{"formula": "trigonal Ti6O(10-10)/cubic LaAlO3(110)", "xc": "r²SCAN+rVV10 with HSE06 band edges", "remark": "this method failed a lab check: a barrier's change between two metals on one substrate", "Schottky barrier height for electrons [eV]": 0.333, "Schottky barrier height for holes [eV]": 4.54}
{"formula": "cubic Mo3Ga(110)/cubic HfO2(110), lattice match 2", "xc": "r²SCAN+rVV10 with HSE06 band edges", "remark": "this method failed a lab check: a barrier's change between two metals on one substrate", "Schottky barrier height for electrons [eV]": 1.60, "Schottky barrier height for holes [eV]": 3.83}
{"formula": "orthorhombic Y3Ge4(001)/orthorhombic MgGeN2(010)", "xc": "r²SCAN+rVV10 with HSE06 band edges", "remark": "this method failed a lab check: a barrier's change between two metals on one substrate", "Schottky barrier height for electrons [eV]": 1.55, "Schottky barrier height for holes [eV]": 2.61}
{"formula": "I41/amd YSi2(001) on R-3m RbLuO2(0001)", "xc": "r²SCAN+rVV10 with HSE06 band edges", "remark": "this method failed a lab check: a barrier's change between two metals on one substrate", "Schottky barrier height for electrons [eV]": 4.43, "Schottky barrier height for holes [eV]": 0.739}
{"formula": "cubic Ag(111)/hexagonal MoSe2(0001)", "xc": "r²SCAN+rVV10 with HSE06 band edges", "remark": "this method failed a lab check: a barrier's change between two metals on one substrate", "Schottky barrier height for electrons [eV]": 0.404, "Schottky barrier height for holes [eV]": 0.998}
{"formula": "P6422 TaSi2(0001) on P3221 SiO2(10-10)", "xc": "r²SCAN+rVV10 with HSE06 band edges", "remark": "this method failed a lab check: a barrier's change between two metals on one substrate", "Schottky barrier height for electrons [eV]": 3.50, "Schottky barrier height for holes [eV]": 4.37}
{"formula": "interface between Rh(111) and CdF2(110)", "xc": "r²SCAN+rVV10 with HSE06 band edges", "Schottky barrier height for electrons [eV]": 1.09}
{"formula": "tetragonal MoO2(101)/cubic ZnSe(110)", "xc": "r²SCAN+rVV10 with HSE06 band edges", "remark": "this method failed a lab check: a barrier's change between two metals on one substrate", "Schottky barrier height for electrons [eV]": 0.533, "Schottky barrier height for holes [eV]": 1.81}
{"formula": "rhombohedral Ti2O3(01-12)/tetragonal CaMoO4(001)", "xc": "r²SCAN+rVV10 with HSE06 band edges", "remark": "this method failed a lab check: a barrier's change between two metals on one substrate", "Schottky barrier height for electrons [eV]": 0.462, "Schottky barrier height for holes [eV]": 4.36}
{"formula": "interface between Ni(111) and BaWO4(001)", "xc": "r²SCAN+rVV10 with HSE06 band edges", "Schottky barrier height for electrons [eV]": 2.25}
{"formula": "trigonal PtSe2(0001)/cubic K2S(111)", "xc": "r²SCAN+rVV10 with HSE06 band edges", "remark": "this method failed a lab check: a barrier's change between two metals on one substrate", "Schottky barrier height for electrons [eV]": 2.81, "Schottky barrier height for holes [eV]": 0.549}
{"formula": "C49-TiSi2/InAlAs2(110)", "xc": "r²SCAN with HSE06 band edges", "remark": "this method failed a lab check: a barrier's change between two contacts on one III–V crystal; this method failed a lab check: a barrier's change between two nitrides or other such compounds on Si or Ge", "Schottky barrier height for electrons [eV]": 0.681, "Schottky barrier height for holes [eV]": 0.679}